When an ultrathin sheet of TiS2 is calculated with LDA (remark: without LO-TO splitting), the highest phonon wavenumber at q = 0 (without LO–TO splitting) is 390 cm⁻¹.